DFT results

Q: What does PBEsol on r²SCAN+rVV10 geometries give for a free-standing (101) film of 6 cation layers cut from tetragonal (P42/nmc) Hf0.5Zr0.5O2 (indexed on a 3.6 × 3.6 × 5.2 Å cell, Hf and Zr in alternate planes, with 2 H2O taken up on each face, doped with 2 Gd for Hf and 1 O vacancy per 45 Å² cell, dopants in the outermost cation layer at the face with the higher vacuum level before doping) (remark: not checked against measurements; sensitive to the arrangement of H)?
A: The change on doping in the vacuum-level step (face with the higher vacuum level before doping minus face with the lower vacuum level before doping) is -1.54 eV.

Task: estimate the HSE06 hybrid DFT result for a substitutional Au impurity next to a substitutional Bi impurity in elemental silicon (charge +1, spin 3/2, about C3v symmetry, nucleus: Si with 4 Si at 2.34 to 2.36 Å, 6.4 Å from the atom with the most spin, mean of 3 alike) (remark: the ground state is unsure).
Answer: net spin on the atom (in its Voronoi cell) 0.028 electrons, net s spin on the atom (in its PAW sphere) 0.001 electrons, net p spin on the atom (in its PAW sphere) 0.011 electrons and net d spin on the atom (in its PAW sphere) 0.002 electrons

Q: What does r²SCAN+rVV10 give for an O atom (bonded to C, and to Ga of the surface; O-C 1.25 Å, O-surface Ga 1.98 Å) of intact adsorbed Mo(CO)6 on bare β-Ga2O3(010) (coverage 0.73 per nm²) (remark: the surface is metastable, as it has a lower form)?
A: The height above the adsorbate-free surface's top heavy atom is 1.2 Å.

Task: estimate the HISS result for Sn incorporated on the Si sublattice next to a Si-site vacancy in low quartz (silicon(IV) oxide) (overall spin moment 1 μB when the defect charge is -1, 0 μB when it is -2, metastable arrangement when it is -2) (remark: the same atoms are lower as another defect; it has rearranged away from the named sites; such values missed their lab check).
Answer: relaxation energy (charge -1, from the geometry of charge -2) 1.79 eV and relaxation energy (charge -2, from the geometry of charge -1) 1.78 eV

Task: estimate the HSE06 ΔSCF on r²SCAN geometries result for a Zn atom (neighbours O at 1.94, 2.02 and 2.10 Å; H at 1.63 Å; nearest metal Ga at 2.86 Å; 1.63 Å from the defect) at an O vacancy holding two H (charge +2; as one H on metal and a hydroxyl; the missing O was bonded to 2 Ga and 2 Zn; nearest metals Ga at 1.9 Å, Zn at 1.9 Å, Ga at 2.4 Å, Zn at 2.5 Å and Zn at 3.3 Å) in amorphous Ga-Zn-O with Ga:Zn = 2:1 (remark: not checked against measurements; a learned potential made the glass; without the cell's charged background, about 0.2 eV higher per unit of positive charge).
Answer: core-level Zn 2p binding-energy shift (relative to its element's mean in the defect-free film) 0.53 eV

Task: estimate the r2SCAN meta-GGA result for Li at the coincidence interface of Cu(111) with N-terminated TiN(111) (one solute atom per 0.66 nm², matched at 4:3 surface cells, rotated by 30°, TiN strained by -2.4% and -2.4%) (remark: not checked against measurements; an idealized interface, with no sites tried inside the TiN).
Answer: segregation energy from a substitutional site in bulk Cu (negative if bound) (most stable site) -1.12 eV

Q: What does r²SCAN+rVV10 give for a B atom (in B2H6; bonded to 3 H, and to N of the surface) of reacted B2H6 (rearranged) on bare GaN(10-10) (coverage 1.01 per nm²) (remark: other products may be lower)?
A: The shortest bond length B-H is 1.20 Å, the longest bond length B-H is 1.43 Å, the bond length B-N (to the surface) is 1.52 Å and the height above the adsorbate-free surface's top heavy atom is 1.5 Å.

Task: estimate the GGA-PBEsol result for perovskite BaZrO3 with 1 Na for Ba and 1 F for O in 8 formula units (lowest arrangement found, stress-free, space group Amm2, pseudocubic axes a ≤ b ≤ c) (remark: not checked against measurements; its symmetry isn't settled).
Answer: lattice constant a 4.164 Å, lattice constant b 4.164 Å, lattice constant c 4.182 Å, volume per formula unit 72.51 Å³ and mean bond angle at the anions that join octahedra 170.1 degrees

Task: estimate the rev-vdW-DF2 result for CH2CH2I(ads) on CH2CHCHCH2-precovered Mo(110) with a CH2CHCHCH2 areal density of 1.8 × 10^14 cm⁻² (slab area 1.12 × 10⁻¹⁴ cm² per cell) (remark: this method missed its lab check on clean surfaces; an adsorbed state may be short-lived; the layer has a lower arrangement that the search missed).
Answer: formation energy (against CH4(g), HI(g) and H2(g)) 0.29 eV

Task: estimate the ωB97X-D3(BJ) result for the transition state of the gas-phase protolysis Al(N(CH3)2)3 + CH3SH → Al(N(CH3)2)2(CH3S) + HN(CH3)2 (singlet path).
Answer: magnitude of the imaginary frequency 710 cm-1 and total Hirshfeld charge on the first reactant's atoms -0.09 e

Task: estimate the LAK on r²SCAN geometries result for an O atom (bonded to 4 In; 3.22 Å from the defect) at an O vacancy with one H 3.4 Å away (charge -1; as H on metal; the missing O was bonded to 3 In and 1 Zn; the metals nearest to the vacant site are Zn at 1.6 Å, In at 1.9 Å, In at 1.9 Å, In at 2.8 Å and In at 3.4 Å) in amorphous In-Zn-O with In:Zn = 1:1 (remark: such values missed their lab check; a learned potential made the glass; it may ionize in a larger cell; metals trap two of the electrons, and in HSE06 such forms are almost never as stable as charge +1).
Answer: quadrupole coupling C_Q of ¹⁷O 0.88 MHz

Task: estimate the r²SCAN + harmonic transition-state theory result for F hopping between interstitial positions in Ti2CN in I41/amd (F on the N site with that N atom displaced, slowest direction, in the (001) plane) (remark: not checked against measurements; the lowest interstitial has a host atom off its site, which may take a high barrier to reach; in the undisturbed crystal it would dissolve less, bind to vacancies much more strongly and perhaps move faster; most of the impurity would be trapped at vacancies, so a measured diffusivity would be lower; reaching this path from the most stable site may cost more).
Answer: log10 of the diffusivity in m²/s (100 °C) -36.0, log10 of the diffusivity in m²/s (400 °C) -23.3, log10 of the diffusivity in m²/s (800 °C) -17.5, activation energy of diffusion (Arrhenius slope at 400 °C) 2.10 eV and log10 of the diffusion prefactor D0 in m²/s (400 °C) -7.6

Task: estimate the r²SCAN+rVV10//rev-vdW-DF2 result for the reaction IrCp(CO)2* → Ir(CO)2* + (Cp)* on Ir(111) precovered with 5.6 NH per nm² (slab area 1.61 × 10⁻¹⁴ cm² per cell) (remark: the same calculation in rev-vdW-DF2 missed its lab check on clean surfaces' barriers; the layer rearranges into a lower form than its reference; the layer has a lower arrangement that the search missed; the barrier may be too high, as the path starts above the reactants' lowest state; counts from the reactant's rearranged layer; the top may be too high, as its layer is in a higher form than the reactant's; the search may have missed a lower arrangement of the layer; no saddle was found on the path).
Answer: energy of the proposed path's top above the adsorbed reactant 2.94 eV

Task: estimate the r2SCAN meta-GGA result for Tc incorporated on the Cd sublattice in cadmium(II) telluride (net spin moment: 4 μB for charge +1, 5 μB for charge 0) (remark: the spin is unsure; from an extrapolated curve; such values missed their lab check).
Answer: relaxation energy (charge +1, from the geometry of charge 0) 0.22 eV and Huang Rhys factor (charge +1, from the geometry of charge 0) 29

Task: estimate the HSE06 hybrid DFT result for Sc incorporated on the Be sublattice in α-beryllium monoxide (remark: a charge may not be stable; this method missed its lab check).
Answer: lowest stable charge -5 e

Q: What does r²SCAN-D4//ωB97X-D3(BJ) give for gas-phase silyl group transfer between Ga(CH3)3 and Si2Cl6 producing Ga(SiCl3)(CH3)2 and SiCl3CH3 (remark: not checked against measurements)?
A: The reaction enthalpy at 298 K is -57.4 kJ/mol.

Q: What does RPBE//r²SCAN+rVV10 give for the reaction AsH3(g) → AsH2* + H* (dissociative adsorption; AsH2 goes to the Ga atom and H to the N atom) at two bonded surface atoms (bare Ga and bare N) on clean GaAs(110) (1.35 nm² cell) (remark: r2SCAN+rVV10 missed its lab check on barriers)?
A: The activation barrier (from the adsorbed state) is 0.80 eV, the transition-state energy (relative to the separated reactants) is 0.71 eV and the reverse barrier is 1.91 eV.

Q: What does ωB97M-V/SMD//B3LYP-D4 give for the H2O2 + Ge(OH)3(NHGeH3) reaction yielding Ge(OH)3(OOH) + GeH3(NH2) in water (in pure water, 1 M undissociated molecules, continuum solvation only) (remark: checked against only a few measurements)?
A: The Gibbs energy of reaction at 25 °C is 6.8 kJ/mol and the electronic energy of reaction is 9.0 kJ/mol.

Q: What does r2SCAN meta-GGA give for wz-GaN:Mg,Sn with 16.7% Mg and 16.7% Sn as percentages of all cation sites (0 GPa, Ga32Mg8Sn8N48 quasirandom supercell, single configuration) (remark: not checked against measurements)?
A: The lattice constant a is 3.267 Å and the lattice constant c is 5.283 Å.

Task: estimate the r2SCAN meta-GGA result for CdTe (F-43m) with I on 6.25% of the Te sites (9.0×10²⁰ cm⁻³) (periodic array of neutral dopants, at the undoped r2SCAN+rVV10 lattice, no spin-orbit coupling) (remark: not checked against measurements).
Answer: theoretical band gap of the undoped host 1.208 eV

Q: What does ωB97M-V//r²SCAN+rVV10 give for the reaction Ga* + 3 F* + 2 SiBr4(g) → Ga vacancy + GaFBr2(g) + 2 SiFBr3(g) at a top Ga atom (originally bonded to 6 F) on sixfold-coordinated site on GaF3(01-12) (periodic surface cell, 2.01 nm² in area) (remark: r2SCAN+rVV10 missed its lab check on which materials etch)?
A: The overall reaction energy per atom removed is 2.22 eV.

Q: What does r²SCAN on HSE06 geometries give for Mg incorporated on the Si sublattice next to N incorporated on the C sublattice in 4H-carborundum (4H polytype, charge +1, spin 1, on the hexagonal site of C and the quasi-cubic site of Si, about Cs symmetry, nucleus: Si with 4 C at 1.87 to 1.90 Å, 1.87 Å from the atom with the most spin, mean of 2 alike)?
A: The net spin on the atom (in its Voronoi cell) is 0.006 electrons.

Task: estimate the rev-vdW-DF2 result for the reaction Cu(hfac)(cod)* → Cu(cyclo[CCH2CH2CHCHCH2CH2CH])(hfac)* + H* on Al-terminated θ-CuAl2(001) (cod: 1,5-cyclooctadiene, hfac: hexafluoroacetylacetonate) (remark: a lower path, on which other bonds change too, may exist; it probably has a faster way to split).
Answer: C-H distance in the transition state (breaking bond) 1.48 Å, magnitude of the transition state's imaginary frequency (rigid slab) 1051 cm-1, net Bader charge on the adsorbate in the transition state -2.83 e and zero-point correction to the forward barrier -0.21 eV

Q: What does HSE06 hybrid DFT give for N incorporated on the O sublattice next to N incorporated on the O sublattice in ferroelectric orthorhombic hafnium(IV) oxide (charge -1, spin 1/2, on the O site with 3 Hf at a mean 2.10 Å and the O site with 4 Hf at a mean 2.18 Å, about C1 symmetry, nucleus: N with 3 Hf at 2.10 to 2.17 Å, part of the defect and with the most spin) (remark: this charge is never the stable one; the electron may be partly the host's own)?
A: The isotropic ¹⁴N hyperfine coupling a is 19.5 MHz, the axial ¹⁴N hyperfine coupling b (A∥ = a + 2b) is 36.2 MHz, the quadrupole coupling eQVzz/h of ¹⁴N is 5.90 MHz, the field-gradient asymmetry η is 0.13, the net spin on the atom (in its Voronoi cell) is 0.816 electrons and the net s spin on the atom (in its PAW sphere) is 0.017 electrons.